Calculated properties

compound  space group  functional  E_form [eV per atom]
VPtNi  Imm2  PET-OMat-S (machine-learned potential)  -0.4